DFT results

[DFT (r2SCAN)] Ni13Zn3 (Amm2): mean atomic volume = 10.9 Å³ per atom
[DFT (r2SCAN)] zinc-blende InP (F-43m), (311) surface (remark: may be polar): surface formation energy = 0.90 J/m2 [expt.: InP (F-43m): surface energy 0.86 J/m² (single crystal, (110) face, indentation bend fracture)]
[r²SCAN+D4] (011) ScGeTe4 surface (Cmc2_1, #36): surface formation energy = 0.26 J/m2
[Boltzmann equation in r²SCAN+U, with Hg's mass set to 65.4] Mg6HgMnO8 (P4/mmm), temperature: 300, grain: 20, mass of: Hg, mass: 65.4 (remark: without scattering by spins): κl,avg (300 K, BTE, r2SCAN+U, mass of one element modified) = 5.07 W m-1 K-1, maximum directional κ_lat at T = 300 K from the phonon BTE with r²SCAN+U force constants and an artificial mass for one element = 5.54 W m-1 K-1, lattice thermal conductivity along the least conductive direction at 300 K (BTE, r2SCAN+U, atomic mass of one element modified) = 4.14 W m-1 K-1, ratio of highest to lowest directional lattice thermal conductivity at 300 K from the Boltzmann transport equation with r2SCAN+U and a modified atomic mass for one element = 1.34, average isotopically pure lattice thermal conductivity at 300 K (BTE, r2SCAN+U, atomic mass of one element modified) = 5.12 W m-1 K-1, a-axis lattice thermal conductivity at 300 K (BTE, r2SCAN+U, atomic mass of one element modified) = 5.54 W m-1 K-1
[r²SCAN+U+rVV10] PbMn2Cl6 (P-31m): heat of formation = -1.53 eV/atom
[DFT (r2SCAN)] ReAl (P4/nmm), (001) surface: work function = 2.60 eV
[DFT (r2SCAN)] Hf2Ag (I4/mmm, #139): mass per unit volume = 12.58 g/cm³, E_hull (compound itself excluded from the hull) = -32 meV per atom, crystal binding energy relative to isolated atoms = 5.30 eV/atom, density of states at the Fermi energy = 0.37 per eV per atom
[r²SCAN+rVV10] ScAlO3 perovskite (Pnma): mass per unit volume = 4.33 g/cm³, E_hull (compound itself excluded from the hull) = 3 meV per atom, crystal binding energy relative to isolated atoms = 6.93 eV/atom [expt.: density 4.28 g/cm³ (perovskite)]